Calculations on MgCdP4 in F222 with r2SCAN yield a shear modulus of elasticity of 26 GPa and a Young's modulus of elasticity of 67 GPa.

With r2SCAN+rVV10, we obtain for Ca2TeSe in #166 a shear modulus of elasticity of 32 GPa and a Young's modulus of elasticity of 78 GPa.

Calculations on Ti3TcZn in #107 with r2SCAN yield a shear modulus of elasticity of 61.6 GPa and a Young's modulus of elasticity of 162 GPa.

With r2SCAN, we obtain for Be3CoSe4 in #215 a shear modulus of elasticity of 45 GPa and a Young's modulus of elasticity of 113 GPa.

With r2SCAN, we obtain for NaAgIn2Se4 in #166 a shear modulus of elasticity of 22 GPa and a Young's modulus of elasticity of 58 GPa.

With r2SCAN, we obtain for ZnTaNbO6 in #1 a shear modulus of elasticity of 35 GPa and a Young's modulus of elasticity of 94 GPa.

Calculations on PbSnS2 in #160 with r2SCAN yield a shear modulus of elasticity of 17 GPa and a Young's modulus of elasticity of 45 GPa.

With r2SCAN, we obtain for V12Co2GaSi in #202 a shear modulus of elasticity of 104 GPa and a Young's modulus of elasticity of 266 GPa.